Simulation summary

[r2SCAN+U] Sr11LaFe6Mo6O36 (space group P1): mean Bader charge (Sr) = 1.63 e, mean Bader charge (La) = 2.16 e, mean Bader charge (Fe) = 1.91 e, mean Bader charge (Mo) = 2.59 e, mean Bader charge (O) = -1.31 e
[r2SCAN+rVV10] BiCa3Te4 (space group I4/mmm, no. 139): mean Bader charge (Ca) = 1.48 e, mean Bader charge (Bi) = 0.50 e, mean Bader charge (Te) = -1.24 e
[DFT (r2SCAN)] Al8Pd2La (space group C2/m, no. 12): mean Bader charge (La) = 1.30 e, mean Bader charge (Pd) = -3.33 e, mean Bader charge (Al) = 0.67 e
[r2SCAN+rVV10] C7H6ClFN2S (space group P-1): mean Bader charge (C) = 0.28 e, mean Bader charge (H) = 0.28 e, mean Bader charge (N) = -1.32 e, mean Bader charge (S) = -0.14 e, mean Bader charge (Cl) = -0.22 e, mean Bader charge (F) = -0.69 e
[r2SCAN+rVV10] C10H8AgN3O2 (space group P2/c, no. 13): mean Bader charge (Ag) = 0.62 e, mean Bader charge (C) = 0.20 e, mean Bader charge (O) = -0.64 e, mean Bader charge (N) = -0.71 e, mean Bader charge (H) = 0.09 e
[DFT (r2SCAN)] Mg6AgSn (space group P4/mmm): mean Bader charge (Mg) = 1.19 e, mean Bader charge (Ag) = -3.87 e, mean Bader charge (Sn) = -3.27 e
[r2SCAN+rVV10] Au2Cs5HCl (space group Cmcm, no. 63): mean Bader charge (Cs) = 0.72 e, mean Bader charge (Au) = -1.00 e, mean Bader charge (H) = -0.75 e, mean Bader charge (Cl) = -0.86 e
[DFT (r2SCAN)] Cu3SeS2 (space group Cmcm, no. 63): mean Bader charge (Cu) = 0.50 e, mean Bader charge (Se) = -0.64 e, mean Bader charge (S) = -0.44 e
[DFT (r2SCAN)] GaPdSb (space group F-43m, no. 216): mean Bader charge (Pd) = -0.70 e, mean Bader charge (Ga) = 0.46 e, mean Bader charge (Sb) = 0.23 e
[r2SCAN+rVV10] BiGaIn (space group P21/m, no. 11): mean Bader charge (In) = 0.16 e, mean Bader charge (Ga) = 0.01 e, mean Bader charge (Bi) = -0.17 e
[r2SCAN+rVV10] SnCuYTe3 (space group Cmcm, no. 63): mean Bader charge (Y) = 1.81 e, mean Bader charge (Cu) = 0.12 e, mean Bader charge (Sn) = 0.84 e, mean Bader charge (Te) = -0.92 e
[DFT (r2SCAN)] EuGeP2O8 (space group C2/m, no. 12): mean Bader charge (Eu) = 1.71 e, mean Bader charge (Ge) = 2.69 e, mean Bader charge (P) = 3.89 e, mean Bader charge (O) = -1.52 e
[DFT (r2SCAN)] ZrTlRb2OF5 (space group I4mm, no. 107): mean Bader charge (Rb) = 0.91 e, mean Bader charge (Tl) = 0.85 e, mean Bader charge (Zr) = 2.73 e, mean Bader charge (O) = -1.30 e, mean Bader charge (F) = -0.82 e
[DFT (r2SCAN)] NaScH2P2O8 (space group Cc, no. 9): mean Bader charge (Na) = 0.91 e, mean Bader charge (Sc) = 2.22 e, mean Bader charge (H) = 0.65 e, mean Bader charge (P) = 3.89 e, mean Bader charge (O) = -1.53 e
[DFT (r2SCAN)] AlZnTlF6 (space group Imma, no. 74): mean Bader charge (Tl) = 0.92 e, mean Bader charge (Zn) = 1.53 e, mean Bader charge (Al) = 2.64 e, mean Bader charge (F) = -0.85 e
[DFT (r2SCAN)] Ni3Ca2Ge2 (space group Pmma, no. 51): mean Bader charge (Ca) = 1.36 e, mean Bader charge (Ni) = -0.40 e, mean Bader charge (Ge) = -0.76 e